DFT results

Bi substituting for As in Cu3AsS4 in I-42m (1 in 4) was studied in DFT-r2SCAN, where its substitution energy equals 0.3 eV. Bi incorporated on the Pb sublattice in C1 Pb1 Y3 in Pm-3m (1 out of 8) was studied in DFT-PBEsol, where its substitution energy equals -0.1 eV.